Sr3Ru2O7 in I4/mmm, +3.6% shear strain between [110] and [001] by r2SCAN → net moment 0.34 μB per atom
Hf3Ta2WN6 in P3m1 by SevenNet-l3i5 (machine-learned potential) → shear modulus (Hill average) 113.2 GPa, Young's modulus (Hill average) 301.4 GPa, elastic constant C11 459.9 GPa, elastic constant C12 234.2 GPa, elastic constant C13 217.8 GPa, elastic constant C33 427.4 GPa
KNiO6I in P312, uniaxial strain ∥ [0001]: +2.4%, transverse dimensions constant by LDA (remark: doubtful) → mean electron mass 3.06 electron masses
Co2AgCu2In in P3m1 by PBEsol → energy of formation 0.26 eV per atom